MnP-type PtGe (Pnma), (010) surface, 9.2 Å film
functional: GGA-PBEsol
surface energy: 1.42 J/m2

Ge2SiC3 (Cm), (010)-oriented surface, t_film = 8.0 Å
functional: SCAN
remark: doubtful: it includes the strain energy of another functional's geometry
surface energy: 1.45 J/m2

zirconium titanate (Pmn21), (100)-oriented surface, t_film = 5.8 Å
functional: rigid-ion Morse (force field)
surface energy: 0.63 J/m2

alpha-titanium (P63/mmc), (0001)-oriented surface, t_film = 18.3 Å
functional: GGA-PBE
remark: doubtful: it includes the strain energy of another functional's geometry
surface energy: 1.99 J/m2
measured: Ti (P63/mmc): mean surface energy 1.7 J/m²

TiHfCN (P4/mmm), (110)-oriented surface, t_film = 9.0 Å
functional: GGA-PBE
surface energy: 1.30 J/m2

WGeSi (Cmcm), (001)-oriented surface, t_film = 11.5 Å
functional: PW91
remark: doubtful: it includes the strain energy of another functional's geometry
surface energy: 1.84 J/m2

rhodium germanide (Pnma), (001)-oriented surface, t_film = 12.9 Å
functional: GGA-PBEsol
surface energy: 1.82 J/m2

TaWN2 (Imm2), (100)-oriented surface, t_film = 4.4 Å
functional: PET-OMat-S (machine-learned potential)
surface energy: 2.29 J/m2

zinc-blende ZnSe (F-43m), (110) surface, 11.9 Å film
functional: Stillinger-Weber (force field)
surface energy: 0.95 J/m2
measured: surface energy 0.6 J/m² ((110) face, fracture energy, fracture experiments)

L12 Ni3Fe (Pm-3m), (111) surface, 6.0 Å film
functional: GGA-PBE
remark: doubtful: it includes the strain energy of another functional's geometry
surface energy: 1.99 J/m2

MnFeNi (I4mm), (110)-oriented surface, t_film = 3.4 Å
functional: MEAM (force field)
surface energy: 1.93 J/m2

Co3Mn (Pm-3m), (111) surface, 3.9 Å film
functional: RPBE
remark: doubtful: it includes the strain energy of another functional's geometry
surface energy: 2.12 J/m2

GST124 (R-3m), (10-11)-oriented surface, t_film = 11.3 Å
functional: r²SCAN
surface energy: 0.19 J/m2

FeCl2 (P42/mnm), (100) surface, 8.9 Å film
functional: GGA-PBE
remark: not the ground state
surface energy: 0.00 J/m2

Fe3Ni2 (C2/m), (110)-oriented surface, t_film = 11.2 Å
functional: MACE-MPA-0 (machine-learned potential)
surface energy: 2.38 J/m2

rock-salt hafnium nitride, (001)-oriented surface, t_film = 11.2 Å
functional: GGA-PBEsol
surface energy: 1.74 J/m2

VRuO4 (Cmmm), (010)-oriented surface, t_film = 10.0 Å
functional: GGA-PBE
surface energy: 0.78 J/m2

rutile manganese dioxide, (001)-oriented surface, t_film = 4.3 Å
functional: GGA-PBE
remark: not the ground state
surface energy: 1.96 J/m2

In2Ga2AlAs5 (R3m), (11-20)-oriented surface, t_film = 6.3 Å
functional: PET-OMAD-S (machine-learned potential)
surface energy: 0.60 J/m2

LiC (Immm), (100)-oriented surface, t_film = 5.4 Å
functional: LDA
remark: doubtful: it includes the strain energy of another functional's geometry
surface energy: 0.63 J/m2

chalcopyrite cadmium silicon arsenide, (110)-oriented surface, t_film = 6.3 Å
functional: r²SCAN
remark: doubtful: it includes the strain energy of another functional's geometry
surface energy: 0.65 J/m2

Au4N3F3 (C2), (100) surface, 9.0 Å film
functional: r²SCAN
remark: doubtful: it includes the strain energy of another functional's geometry
surface energy: 0.70 J/m2

MgLiSn (F-43m), (110) surface, 9.0 Å film
functional: GGA-PBEsol
surface energy: 0.47 J/m2

TiPtSi2 (Pmn21), (100)-oriented surface, t_film = 8.0 Å
functional: RPBE
remark: doubtful: it includes the strain energy of another functional's geometry
surface energy: 0.83 J/m2

In3PAsSb (Imm2), (100)-oriented surface, t_film = 8.6 Å
functional: r²SCAN
remark: doubtful: it includes the strain energy of another functional's geometry
surface energy: 0.52 J/m2

In2CTe (R3m), (11-20)-oriented surface, t_film = 8.0 Å
functional: GGA-PBE
surface energy: 0.41 J/m2

hafnium titanate (I-4m2), (100)-oriented surface, t_film = 7.8 Å
functional: LDA
surface energy: 1.01 J/m2

NbWO4 (Cmmm), (010)-oriented surface, t_film = 14.1 Å
functional: LDA
remark: doubtful: it includes the strain energy of another functional's geometry
surface energy: 1.50 J/m2

GeSiO4 (P-421m), (001)-oriented surface, t_film = 11.2 Å
functional: PBE+D3
remark: doubtful: it includes the strain energy of another functional's geometry
surface energy: 2.58 J/m2

wurtzite AlP (P63mc), (10-10) surface, 16.7 Å film
functional: r²SCAN
remark: doubtful: it includes the strain energy of another functional's geometry
surface energy: 0.92 J/m2

InScN2 (Cm), (010)-oriented surface, t_film = 7.1 Å
functional: MACE-MPA-0 (machine-learned potential)
surface energy: 1.34 J/m2

lanthanum orthoantimonate (Pbcn), (001)-oriented surface, t_film = 7.7 Å
functional: r2SCAN+D3(BJ)
surface energy: 1.42 J/m2